DFT results

Formula; System; Method; Mean in-plane stress at the peak normal stress, tension positive [GPa]; Boundary-plane shear stress at maximum normal stress [GPa]
(112)[1-10] symmetric tilt grain boundary in C11b MoSi2; mode I loading normal to the GB, 0 K, lateral lattice clamped, bicrystal with 42 sites, narrowest span 4.5 Å, interboundary distance 14 Å, 450 eV cutoff; DFT (r2SCAN); 7.5; 0.0
W in place of Cu at a Σ5 symmetric tilt grain boundary in FCC Cu (boundary plane (310), tilt axis [001]); one W atom per 0.20 nm² of GB area, tension normal to the GB at 0 K, lateral lattice parameters fixed, 40-site bicrystal, minimum width 3.6 Å, GB spacing 12 Å; DFT (r2SCAN); 14.7; 0.0